DFT results

We ran DFT-r2SCAN on Na3PbF6 (P2_1/c) and found that its density is 4.49 g/cm^3, its energy above the lowest-energy combination of other phases is 81 meV/atom and its atomisation energy per atom is 3.78 eV per atom.
We ran DFT-r2SCAN on Ca3Al2As4 (C2/c) and found that its density is 3.61 g/cm^3, its energy above the lowest-energy combination of other phases is -23 meV/atom and its atomisation energy per atom is 3.92 eV per atom. When Ca3Al2As4 (C2/c) is measured, the density is 3.71 g/cm³ (X-ray density, X-ray diffraction).
When VMo3O6 (R32) is calculated with r2SCAN+U, the mean atomic volume is 11.6 Å3/atom.
We ran r2SCAN+rVV10 on W2Te3Se (R3m) and found that its formation energy is -0.20 eV per atom.
We ran DFT-r2SCAN on Na5Pu3O12 (P-6) and found that its calculated band gap is 0.00 eV.
We ran DFT-PBE on Gd4Ir3 (I-43d) and found that its mean atomic volume is 23.2 Å3/atom.
When Ga4AlAs5 (I-4) is calculated with DD-r2SCANH with spin-orbit coupling, the smallest vertical gap relative to the band gap E_g, both from DD-r2SCANH is 0.00 eV.
We ran DFT-r2SCAN on CsHP2O6 (P1) and found that its density is 2.88 g/cm^3 and its atomisation energy per atom is 4.85 eV per atom.
We ran r2SCAN+U on BaCo2O4 (Imm2) and found that its formation energy is -1.73 eV per atom.
We ran DFT-PBE on NdTl (I4_1/amd) and found that its formation energy is -0.32 eV per atom.
We ran DFT-r2SCAN on CeNiPd8 (P4/m) and found that its density is 11.13 g/cm^3, its energy above the lowest-energy combination of other phases is 57 meV/atom, its atomisation energy per atom is 4.48 eV per atom and its DOS at the Fermi level is 0.54 per eV per atom.
We ran DFT-r2SCAN on ullmannite-type IrSbSe and found that its density is 10.80 g/cm^3, its energy above the lowest-energy combination of other phases is -120 meV/atom and its atomisation energy per atom is 4.61 eV per atom. Experiment gives it a density of 11.04 g/cm³ (pyrite type, 298 K, ordered, X-ray density).
We ran r2SCAN+rVV10 on Rb2CeBr6 (C2/c) (no spin) and found that its mean atomic volume is 32.4 Å3/atom.
We ran DFT-PBE on Mn2VF6 (P4_2/mnm) and found that its largest atomic magnetic moment is 4.17 μ_B, its magnetisation μ_0M is 0.00 T and its energy by which FM order is favored over the best competing order is -42 meV per magnetic atom.
When CaTiFe3P3 (P4/nmm) is calculated with r2SCAN+rVV10, the formation energy is -0.79 eV per atom.
When TlGaO2 (I-42d) is calculated with DFT-HSE06, the formation energy is -1.40 eV per atom.
We ran DFT-r2SCAN on Sr3TeS2 (P6_3/mmc) and found that its density is 4.09 g/cm^3 and its atomisation energy per atom is 4.53 eV per atom.
We ran DFT-HSE06 on CsCaLuF6 (F-43m) and found that its calculated E_g^dir is 9.15 eV.
When Cs4IrO4 (C2/m) is calculated with r2SCAN+rVV10, the density is 6.08 g/cm^3, the energy above the lowest-energy combination of other phases is -73 meV/atom and the atomisation energy per atom is 3.86 eV per atom.
We ran r2SCAN+D4 on IrSeI (C2/m) and found that its mean atomic volume is 25.6 Å3/atom.
When Li2CuBN2 (C2/m) is calculated with r2SCAN+rVV10, the mean atomic volume is 9.5 Å3/atom.
We ran r2SCAN+U on Sr4Sn3VO12 (P21/m) and found that its mean atomic volume is 12.8 Å3/atom.
When Mo2S2ICl (Imm2) is calculated with HSE06+D3, the mean atomic volume is 19.9 Å3/atom.
When U4Ir7Si6 (Im-3m) is calculated with DFT-r2SCAN, the formation energy is -0.86 eV per atom.
We ran DFT-PBE on Ti7O9 (P-6) and found that its modulus of rigidity is 151 GPa and its Young's modulus E is 373 GPa.
When Cs3AgS2 (R-3c) is calculated with r2SCAN+rVV10, the frequency of the lowest Γ-point optical mode is 40 cm⁻¹ and the highest phonon frequency at Γ with the non-analytical term correction is 361 cm⁻¹.
We ran r2SCAN+U on V3O5 (P2/c) and found that its calculated E_g^dir is 0.62 eV. Measurements on it find an optical gap of 0.62 eV (298 K).
We ran HSEsol on Cs2Si2S5 (P2_1/m) and found that its magnetic moment per atom is 0.00 μB/atom.
We ran DFT-PBE on α-aluminum orthoarsenate and found that its formation energy is -1.97 eV per atom. When it is measured, the formation enthalpy is -1431.1 kJ/mol, or -2.4721 eV/atom (298.15 K).
We ran DFT-PBE on C15 YbIr2 and found that its largest atomic magnetic moment is 0.18 μ_B, its magnetisation μ_0M is 0.05 T, its absolute DOS spin polarization at E_F is 36 % and its energy by which FM order is favored over the best competing order is 0.0 meV per magnetic atom.
We ran r2SCAN+rVV10 on Ca2ZrN2 (P-3m1) and found that its magnetic moment per atom is 0.00 μB/atom.
We ran DFT-r2SCAN on Sr2Mn4GeP3 (C2/m) and found that its largest atomic magnetic moment is 3.65 μ_B, its magnetisation μ_0M is 0.00 T and its absolute DOS spin polarization at E_F is 0.0 %.